{"compound": "zinc-blende SiGe", "system": "Va_Si-B_Si associate, ordered alloy, charge state -1, Cs symmetry", "method": "HSE06 at r2SCAN's lattice", "remark": "another spin is lower in r2SCAN", "average B–Ge bond length (3 bonds of the defect B, 64-site supercell, single k-point) [Å]": 2.127}